DFT results

DFT-r2SCAN run on PaB12 [Fm-3m, no. 225] finished: density ρ = 5.69 g/cc, formation energy ΔE_cp relative to the most competing phases = -58 meV atom⁻¹, cohesion energy = 6.51 eV per atom, DOS at the Fermi level = 0.28 per eV per atom